DFT-r2SCAN predicts that Au4NCl in No. 119 has a formation energy from the elements of 0.55 eV/atom.
RPBE gives KNaCl2 in No. 166 an atomic volume of 29.9 Å3/atom.